Relaxed structures from a DFT study of the reaction PH3(g) + Cl* → PH2* + HCl(g) (exchange with a surface group; the two bonds swap partners) at a surface Sn atom next to Ge on Cl-covered Ge(001)-2×1

They can include metastable forms and reference structures, such as a clean host or a free molecule. Learned potentials proposed many of the starting structures, and made any amorphous part.

A slab (Cl16Ge111H35PSn), relaxed in r2SCAN+rVV10 with the first 64 atoms held:
164
Lattice="16.001 0 0 0 16.001 0 0 0 27.5" pbc="T T F"
H 2 0.829 6
H 6 0.829 6
H 10.001 0.829 6
H 14.001 0.829 6
H 2 3.171 6
H 6 3.171 6
H 10.001 3.171 6
H 14.001 3.171 6
H 2 4.829 6
H 6 4.829 6
H 10.001 4.829 6
H 14.001 4.829 6
H 2 7.171 6
H 6 7.171 6
H 10.001 7.171 6
H 14.001 7.171 6
H 2 8.83 6
H 6 8.83 6
H 10.001 8.83 6
H 14.001 8.83 6
H 2 11.172 6
H 6 11.172 6
H 10.001 11.172 6
H 14.001 11.172 6
H 2 12.83 6
H 6 12.83 6
H 10.001 12.83 6
H 14.001 12.83 6
H 2 15.172 6
H 6 15.172 6
H 10.001 15.172 6
H 14.001 15.172 6
Ge 2 2 7
Ge 6 2 7
Ge 10.001 2 7
Ge 14.001 2 7
Ge 2 6 7
Ge 6 6 7
Ge 10.001 6 7
Ge 14.001 6 7
Ge 2 10.001 7
Ge 6 10.001 7
Ge 10.001 10.001 7
Ge 14.001 10.001 7
Ge 2 14.001 7
Ge 6 14.001 7
Ge 10.001 14.001 7
Ge 14.001 14.001 7
Ge 0 2 8.414
Ge 4 2 8.414
Ge 8.001 2 8.414
Ge 12.001 2 8.414
Ge 0 6 8.414
Ge 4 6 8.414
Ge 8.001 6 8.414
Ge 12.001 6 8.414
Ge 0 10.001 8.414
Ge 4 10.001 8.414
Ge 8.001 10.001 8.414
Ge 12.001 10.001 8.414
Ge 0 14.001 8.414
Ge 4 14.001 8.414
Ge 8.001 14.001 8.414
Ge 12.001 14.001 8.414
Ge 4.025 -0.001 9.819
Ge 7.971 0 9.82
Ge 12.035 -0.001 9.815
Ge 15.977 0 9.821
Ge 4.024 3.999 9.821
Ge 7.973 4.003 9.827
Ge 12.018 4.002 9.825
Ge 15.973 4.001 9.822
Ge 4.031 7.999 9.828
Ge 7.969 8 9.828
Ge 12.02 7.998 9.827
Ge 15.975 8 9.825
Ge 4.029 12.002 9.82
Ge 7.975 11.999 9.827
Ge 12.028 12.003 9.817
Ge 15.982 12.001 9.823
Ge 10.007 15.997 11.142
Ge 1.999 4.001 11.161
Ge 9.995 4.02 11.179
Ge 2.002 8.001 11.165
Ge 9.992 8.006 11.171
Ge 2.008 11.994 11.165
Ge 10.008 11.993 11.161
Ge 2.001 15.998 11.16
Ge 14.005 -0.001 11.303
Ge 5.994 4.001 11.309
Ge 13.995 3.997 11.301
Ge 6.001 8.009 11.325
Ge 13.998 8 11.306
Ge 5.995 11.995 11.308
Ge 14.004 12.007 11.295
Ge 5.995 15.996 11.303
Ge 1.999 1.998 12.534
Ge 10.007 1.993 12.516
Ge 1.996 5.999 12.54
Ge 9.997 10.001 12.549
Ge 2.006 13.997 12.536
Ge 10.008 14.004 12.523
Ge 9.977 6.021 12.576
Ge 2.02 9.996 12.551
Ge 14.008 10.012 12.745
Ge 5.991 1.994 12.755
Ge 14.005 1.998 12.757
Ge 5.982 5.996 12.774
Ge 13.988 5.993 12.755
Ge 6.014 10.011 12.785
Ge 6 13.998 12.759
Ge 14.008 14.002 12.758
Ge 8.09 1.939 14.044
Ge 0.088 1.997 14.077
Ge 3.908 1.997 14.08
Ge 11.914 1.994 14.064
Ge 8.051 5.936 14.116
Ge 0.071 5.991 14.066
Ge 3.898 6.004 14.1
Ge 11.91 6.022 14.094
Ge 0.085 10.011 14.061
Ge 3.926 9.99 14.116
Ge 8.099 9.983 14.092
Ge 11.933 10.022 14.066
Ge 0.092 13.998 14.075
Ge 3.915 13.996 14.082
Ge 8.095 13.997 14.059
Ge 11.92 14.008 14.066
Ge 11.264 0 15.328
Ge 8.738 3.918 15.286
Ge 0.73 3.999 15.332
Ge 3.252 3.994 15.337
Ge 11.26 3.994 15.311
Ge 0.699 8.001 15.303
Ge 0.739 11.998 15.334
Ge 3.262 11.999 15.345
Ge 8.74 12.005 15.297
Ge 11.257 12.014 15.314
Ge 0.739 15.997 15.331
Ge 3.26 15.997 15.334
Ge 8.746 15.974 15.324
Ge 3.207 7.994 15.359
Ge 11.375 8.042 15.387
Sn 8.671 7.942 15.692
Cl 6.924 8.626 17.18
Cl 7.992 0.004 17.339
Cl 12.005 -0.001 17.349
Cl 7.985 3.865 17.322
Cl 11.988 3.956 17.347
Cl 12.366 7.994 17.316
Cl 15.982 8.005 17.331
Cl 11.985 11.988 17.343
Cl 15.986 11.995 17.35
Cl 8.073 12.098 17.345
Cl 3.992 0 17.357
Cl 3.992 3.978 17.359
Cl 15.986 4.001 17.352
Cl 3.998 12.004 17.367
Cl 0.001 15.998 17.352
Cl 3.655 7.92 17.46
P 9.315 6.82 18.297
H 10.276 5.885 18.728
H 8.179 6.376 18.993
H 9.668 7.92 19.103

A slab (Cl16Ge111H35PSn), relaxed in r2SCAN+rVV10 with the first 64 atoms held:
164
Lattice="16.001 0 0 0 16.001 0 0 0 27.5" pbc="T T F"
H 2 0.829 6
H 6 0.829 6
H 10.001 0.829 6
H 14.001 0.829 6
H 2 3.171 6
H 6 3.171 6
H 10.001 3.171 6
H 14.001 3.171 6
H 2 4.829 6
H 6 4.829 6
H 10.001 4.829 6
H 14.001 4.829 6
H 2 7.171 6
H 6 7.171 6
H 10.001 7.171 6
H 14.001 7.171 6
H 2 8.83 6
H 6 8.83 6
H 10.001 8.83 6
H 14.001 8.83 6
H 2 11.172 6
H 6 11.172 6
H 10.001 11.172 6
H 14.001 11.172 6
H 2 12.83 6
H 6 12.83 6
H 10.001 12.83 6
H 14.001 12.83 6
H 2 15.172 6
H 6 15.172 6
H 10.001 15.172 6
H 14.001 15.172 6
Ge 2 2 7
Ge 6 2 7
Ge 10.001 2 7
Ge 14.001 2 7
Ge 2 6 7
Ge 6 6 7
Ge 10.001 6 7
Ge 14.001 6 7
Ge 2 10.001 7
Ge 6 10.001 7
Ge 10.001 10.001 7
Ge 14.001 10.001 7
Ge 2 14.001 7
Ge 6 14.001 7
Ge 10.001 14.001 7
Ge 14.001 14.001 7
Ge 0 2 8.414
Ge 4 2 8.414
Ge 8.001 2 8.414
Ge 12.001 2 8.414
Ge 0 6 8.414
Ge 4 6 8.414
Ge 8.001 6 8.414
Ge 12.001 6 8.414
Ge 0 10.001 8.414
Ge 4 10.001 8.414
Ge 8.001 10.001 8.414
Ge 12.001 10.001 8.414
Ge 0 14.001 8.414
Ge 4 14.001 8.414
Ge 8.001 14.001 8.414
Ge 12.001 14.001 8.414
Ge 4.027 0 9.821
Ge 7.972 0 9.821
Ge 12.031 0 9.82
Ge 15.976 0 9.821
Ge 4.024 3.998 9.82
Ge 7.978 4.001 9.825
Ge 12.026 4.001 9.825
Ge 15.974 4 9.821
Ge 4.028 8 9.825
Ge 7.972 8.001 9.824
Ge 12.023 8 9.828
Ge 15.972 8.001 9.823
Ge 4.024 12.003 9.819
Ge 7.978 12 9.825
Ge 12.027 12 9.825
Ge 15.974 12.002 9.821
Ge 2.001 0 11.16
Ge 10.003 -0.001 11.152
Ge 1.998 4 11.159
Ge 10.003 4.011 11.173
Ge 1.998 8.001 11.16
Ge 9.994 8 11.17
Ge 1.999 12.001 11.159
Ge 10.004 11.992 11.171
Ge 5.998 0.001 11.306
Ge 14.004 -0.001 11.306
Ge 5.998 3.993 11.299
Ge 14.003 3.999 11.306
Ge 6.002 8 11.314
Ge 14 8 11.312
Ge 5.997 12.008 11.298
Ge 14.003 12.002 11.306
Ge 2.001 2 12.536
Ge 10.002 1.997 12.53
Ge 1.994 6 12.535
Ge 1.995 10.001 12.535
Ge 2.001 14.001 12.536
Ge 10.005 14.004 12.532
Ge 9.992 6.011 12.563
Ge 9.993 9.991 12.559
Ge 5.999 1.998 12.764
Ge 14.006 1.998 12.761
Ge 5.992 5.985 12.755
Ge 14.004 5.996 12.764
Ge 5.99 10.016 12.753
Ge 14.004 10.005 12.764
Ge 5.998 14.004 12.762
Ge 14.004 14.001 12.763
Ge 0.09 2 14.079
Ge 3.911 2 14.079
Ge 8.091 1.977 14.072
Ge 11.915 1.994 14.068
Ge 8.061 5.935 14.087
Ge 0.089 6 14.085
Ge 3.909 5.994 14.07
Ge 11.923 6.004 14.088
Ge 0.089 9.999 14.084
Ge 3.909 10.007 14.071
Ge 11.921 9.997 14.086
Ge 8.061 10.065 14.078
Ge 0.091 14 14.078
Ge 3.911 14.001 14.08
Ge 8.09 14.026 14.069
Ge 11.916 14.003 14.075
Ge 0.74 -0.001 15.334
Ge 3.261 0 15.335
Ge 8.748 0 15.334
Ge 11.268 0 15.334
Ge 0.738 3.999 15.338
Ge 3.26 4 15.335
Ge 8.749 3.956 15.327
Ge 11.272 3.991 15.325
Ge 0.754 7.999 15.338
Ge 3.273 8 15.318
Ge 0.737 12.001 15.336
Ge 3.26 12.001 15.336
Ge 8.742 12.045 15.32
Ge 11.262 12.005 15.33
Ge 11.397 8.001 15.407
Sn 8.708 8.004 15.551
Cl 12.016 3.974 17.342
Cl 4.022 8 17.333
Cl 12.38 8.006 17.322
Cl 8.005 12.006 17.341
Cl 0.002 0 17.354
Cl 4 0.001 17.354
Cl 8.003 0.002 17.351
Cl 12.008 0 17.352
Cl -0.001 3.999 17.357
Cl 4.007 4.006 17.351
Cl 8.025 4.004 17.354
Cl 0.095 7.999 17.382
Cl 4.001 11.997 17.355
Cl 11.978 11.998 17.358
Cl 15.996 12.003 17.355
Cl 7.861 8.037 17.718
H 10.082 6.102 18.821
P 10.643 6.1 20.123
H 10.02 7.328 20.467
H 9.574 5.33 20.654

A slab (Cl15Ge111H34PSn), relaxed in r2SCAN+rVV10 with the first 64 atoms held:
162
Lattice="16.001 0 0 0 16.001 0 0 0 27.5" pbc="T T F"
H 2 0.829 6
H 6 0.829 6
H 10.001 0.829 6
H 14.001 0.829 6
H 2 3.171 6
H 6 3.171 6
H 10.001 3.171 6
H 14.001 3.171 6
H 2 4.829 6
H 6 4.829 6
H 10.001 4.829 6
H 14.001 4.829 6
H 2 7.171 6
H 6 7.171 6
H 10.001 7.171 6
H 14.001 7.171 6
H 2 8.83 6
H 6 8.83 6
H 10.001 8.83 6
H 14.001 8.83 6
H 2 11.172 6
H 6 11.172 6
H 10.001 11.172 6
H 14.001 11.172 6
H 2 12.83 6
H 6 12.83 6
H 10.001 12.83 6
H 14.001 12.83 6
H 2 15.172 6
H 6 15.172 6
H 10.001 15.172 6
H 14.001 15.172 6
Ge 2 2 7
Ge 6 2 7
Ge 10.001 2 7
Ge 14.001 2 7
Ge 2 6 7
Ge 6 6 7
Ge 10.001 6 7
Ge 14.001 6 7
Ge 2 10.001 7
Ge 6 10.001 7
Ge 10.001 10.001 7
Ge 14.001 10.001 7
Ge 2 14.001 7
Ge 6 14.001 7
Ge 10.001 14.001 7
Ge 14.001 14.001 7
Ge 0 2 8.414
Ge 4 2 8.414
Ge 8.001 2 8.414
Ge 12.001 2 8.414
Ge 0 6 8.414
Ge 4 6 8.414
Ge 8.001 6 8.414
Ge 12.001 6 8.414
Ge 0 10.001 8.414
Ge 4 10.001 8.414
Ge 8.001 10.001 8.414
Ge 12.001 10.001 8.414
Ge 0 14.001 8.414
Ge 4 14.001 8.414
Ge 8.001 14.001 8.414
Ge 12.001 14.001 8.414
Ge 4.026 0 9.821
Ge 7.973 0 9.822
Ge 12.029 0 9.821
Ge 15.974 0 9.822
Ge 4.027 3.999 9.821
Ge 7.979 4 9.824
Ge 12.025 4.001 9.826
Ge 15.974 3.999 9.82
Ge 4.029 8.001 9.824
Ge 7.973 8.001 9.823
Ge 12.025 8.001 9.825
Ge 15.972 8.001 9.822
Ge 4.027 12.001 9.821
Ge 7.978 12.001 9.825
Ge 12.023 11.999 9.827
Ge 15.973 12.002 9.82
Ge 2 0 11.16
Ge 10.002 0.001 11.157
Ge 1.999 4 11.158
Ge 10.002 4.011 11.173
Ge 1.998 8 11.157
Ge 9.997 8.001 11.164
Ge 1.998 12.002 11.156
Ge 9.999 11.987 11.177
Ge 5.998 0 11.305
Ge 14.002 0 11.308
Ge 6.001 3.997 11.301
Ge 14.003 3.999 11.306
Ge 6.001 8.001 11.312
Ge 14 8 11.31
Ge 6.002 12.004 11.303
Ge 14.002 12.002 11.306
Ge 2 2 12.535
Ge 10.002 2 12.536
Ge 1.997 6 12.533
Ge 1.993 10.002 12.53
Ge 2 14 12.535
Ge 10.002 14.003 12.534
Ge 9.997 6.014 12.554
Ge 9.99 9.984 12.563
Ge 5.999 1.998 12.761
Ge 14.003 2 12.764
Ge 6.004 5.991 12.756
Ge 14.004 5.996 12.762
Ge 6.002 10.009 12.759
Ge 14.002 10.005 12.762
Ge 5.998 14.003 12.762
Ge 14.002 14.001 12.763
Ge 0.09 2.001 14.078
Ge 3.912 2.001 14.078
Ge 8.087 1.981 14.076
Ge 11.914 2 14.079
Ge 0.09 6.001 14.083
Ge 3.915 5.996 14.064
Ge 8.077 5.986 14.082
Ge 11.922 6.012 14.08
Ge 0.088 10 14.082
Ge 3.911 10.008 14.06
Ge 8.069 10.016 14.099
Ge 11.921 9.99 14.083
Ge 0.09 14.001 14.077
Ge 3.91 14.001 14.078
Ge 8.087 14.023 14.073
Ge 11.914 14.002 14.078
Ge 0.74 0 15.332
Ge 3.26 0 15.332
Ge 8.747 0 15.337
Ge 11.267 0.001 15.336
Ge 0.741 4 15.335
Ge 3.262 4.003 15.331
Ge 8.736 3.984 15.297
Ge 11.257 4.005 15.321
Ge 0.755 8.001 15.336
Ge 3.274 8.004 15.306
Ge 0.74 12.001 15.335
Ge 3.261 11.999 15.33
Ge 8.736 12.024 15.302
Ge 11.258 11.998 15.323
Ge 11.347 8.001 15.386
Sn 8.671 7.994 15.664
Cl 8.004 4.076 17.332
Cl 4.056 8.011 17.314
Cl 12.339 7.995 17.309
Cl 4.005 11.991 17.349
Cl 7.995 11.974 17.334
Cl 0.002 -0.001 17.352
Cl 8.004 0.003 17.357
Cl 12.005 0 17.356
Cl 0.002 4 17.355
Cl 4.007 4.012 17.35
Cl 11.954 4.016 17.359
Cl 0.095 8.003 17.382
Cl 0 12.003 17.355
Cl 11.96 11.991 17.36
Cl 3.999 15.999 17.353
P 7.91 7.886 18.057
H 8.584 9.107 18.337
H 9.056 7.104 18.379
